Calculated properties

tetragonal Rb5AgO2Te (space group P4/mmm, #123) / DD-PBE0 / calculated widest gap near the Fermi level 3.609 eV / calculated gap between filled and empty levels 3.609 eV
monoclinic Mg3Cd3S4Te2 (space group Cm, #8), zinc-for-magnesium substitution (Zn(Mg)) (site 1 of 3), 1-in-9 replacement / HISS+SOC / calculated widest gap near the Fermi level 1.825 eV / calculated gap between filled and empty levels 1.825 eV
orthorhombic In7N2PAs4 (space group Imm2, #44), neutral vacant nitrogen site (Va(N)) (site 1 of 2), simulation box of 28 atoms / HSE06 / calculated widest gap near the Fermi level 0.350 eV / calculated gap between filled and empty levels 0.000 eV
monoclinic YSc4In3N8 (space group C2/m, #12), neutral vacant nitrogen site (Va(N)) (next to 1 In and 5 Sc), simulation box of 32 atoms / r²SCAN+D3(BJ) / calculated widest gap near the Fermi level 1.047 eV / calculated gap between filled and empty levels 0.000 eV